Pt15AlSn4 (P4/mmm)
functional: r2SCAN
ε″ (interband, 0.5 eV): 15
ε″ (interband, 0.75 eV): 13
ε″ (interband, 1 eV): 21
ε″ (interband, 1.25 eV): 30
ε″ (interband, 1.5 eV): 34
ε″ (interband, 2 eV): 44

CaCuSi2 (P21/m)
functional: r2SCAN
ε″ (interband, 3 eV): 17
ε″ (interband, 5 eV): 8.3

SrRh2Sb2 (C2/m)
functional: r2SCAN
ε″ (interband, 3 eV): 8.1
ε″ (interband, 5 eV): 6.7

Pd8AuZn2 (C2/m)
functional: r2SCAN
ε″ (interband, 0.5 eV): 102
ε″ (interband, 0.75 eV): 68
ε″ (interband, 1 eV): 49
ε″ (interband, 1.25 eV): 33
ε″ (interband, 1.5 eV): 26
ε″ (interband, 2 eV): 18

Y4AuTe3 (Cmmm)
functional: r2SCAN+rVV10
ε″ (interband, 0.5 eV): 31
ε″ (interband, 0.75 eV): 25
ε″ (interband, 1 eV): 17
ε″ (interband, 1.25 eV): 11
ε″ (interband, 1.5 eV): 8.9
ε″ (interband, 2 eV): 7.5

ScNi2Cu3 (P6/mmm)
functional: r2SCAN
ε″ (interband, 3 eV): 14
ε″ (interband, 5 eV): 5.3

Mg6RuZn12 (R-3)
functional: r2SCAN
ε″ (interband, 3 eV): 13
ε″ (interband, 5 eV): 3.5

Mg8Zn2In (Immm)
functional: r2SCAN
ε″ (interband, 0.5 eV): 99
ε″ (interband, 0.75 eV): 57
ε″ (interband, 1 eV): 41
ε″ (interband, 1.25 eV): 56
ε″ (interband, 1.5 eV): 54
ε″ (interband, 2 eV): 25

TiNi2Pd3 (Cmmm)
functional: r2SCAN
ε″ (interband, 0.5 eV): 66
ε″ (interband, 0.75 eV): 45
ε″ (interband, 1 eV): 43
ε″ (interband, 1.25 eV): 41
ε″ (interband, 1.5 eV): 41
ε″ (interband, 2 eV): 34

Ti5Al2C2N (R-3m)
functional: r2SCAN
ε″ (interband, 3 eV): 15
ε″ (interband, 5 eV): 12

Sb4Se3 (R-3m)
functional: r2SCAN+rVV10
ε″ (interband, 0.5 eV): 21
ε″ (interband, 0.75 eV): 24
ε″ (interband, 1 eV): 22
ε″ (interband, 1.25 eV): 21
ε″ (interband, 1.5 eV): 22
ε″ (interband, 2 eV): 35

ordered Sn0.75Ge0.25Te (P4/mmm)
functional: r2SCAN+rVV10
ε″ (interband, 3 eV): 13
ε″ (interband, 5 eV): 1.8

Ba4PtGa4 (P42/nmc)
functional: r2SCAN
ε″ (interband, 3 eV): 11
ε″ (interband, 5 eV): 3.8

BaCa2Bi2O7 (I4/mmm)
functional: r2SCAN
ε″ (interband, 0.5 eV): 0.00
ε″ (interband, 0.75 eV): 2.0
ε″ (interband, 1 eV): 10
ε″ (interband, 1.25 eV): 0.10
ε″ (interband, 1.5 eV): 0.01
ε″ (interband, 2 eV): 0.62

ScNi2Al2 (P4/nmm)
functional: r2SCAN
ε″ (interband, 0.5 eV): 100
ε″ (interband, 0.75 eV): 68
ε″ (interband, 1 eV): 38
ε″ (interband, 1.25 eV): 20
ε″ (interband, 1.5 eV): 15
ε″ (interband, 2 eV): 13

La2Pt2GeAs (P-6m2)
functional: r2SCAN
ε″ (interband, 0.5 eV): 33
ε″ (interband, 0.75 eV): 36
ε″ (interband, 1 eV): 26
ε″ (interband, 1.25 eV): 28
ε″ (interband, 1.5 eV): 17
ε″ (interband, 2 eV): 12

Ho2NiGe6 (Amm2)
functional: r2SCAN
ε″ (interband, 0.5 eV): 50
ε″ (interband, 0.75 eV): 44
ε″ (interband, 1 eV): 46
ε″ (interband, 1.25 eV): 31
ε″ (interband, 1.5 eV): 28
ε″ (interband, 2 eV): 23

Na2BaCd2Sn2 (R-3m)
functional: r2SCAN
ε″ (interband, 0.5 eV): 7.9
ε″ (interband, 0.75 eV): 5.6
ε″ (interband, 1 eV): 17
ε″ (interband, 1.25 eV): 14
ε″ (interband, 1.5 eV): 16
ε″ (interband, 2 eV): 17

TiRhGa (P-62m)
functional: r2SCAN
ε″ (interband, 3 eV): 19
ε″ (interband, 5 eV): 10

Pd5Pt4Si4 (I4/m)
functional: r2SCAN
ε″ (interband, 0.5 eV): 49
ε″ (interband, 0.75 eV): 46
ε″ (interband, 1 eV): 40
ε″ (interband, 1.25 eV): 37
ε″ (interband, 1.5 eV): 29
ε″ (interband, 2 eV): 19

Mg2Rh4AlGe (P4/mmm)
functional: r2SCAN
ε″ (interband, 0.5 eV): 21
ε″ (interband, 0.75 eV): 19
ε″ (interband, 1 eV): 21
ε″ (interband, 1.25 eV): 24
ε″ (interband, 1.5 eV): 23
ε″ (interband, 2 eV): 18

Hf2Ni6Ge (P-3m1)
functional: r2SCAN
ε″ (interband, 0.5 eV): 87
ε″ (interband, 0.75 eV): 49
ε″ (interband, 1 eV): 43
ε″ (interband, 1.25 eV): 33
ε″ (interband, 1.5 eV): 32
ε″ (interband, 2 eV): 25

La2Ru (Pnma)
functional: r2SCAN
ε″ (interband, 3 eV): 18
ε″ (interband, 5 eV): 6.9

Cu2ZnSbS4 (I-42m)
functional: r2SCAN
ε″ (interband, 0.5 eV): 2.8
ε″ (interband, 0.75 eV): 4.7
ε″ (interband, 1 eV): 4.9
ε″ (interband, 1.25 eV): 3.2
ε″ (interband, 1.5 eV): 4.6
ε″ (interband, 2 eV): 3.7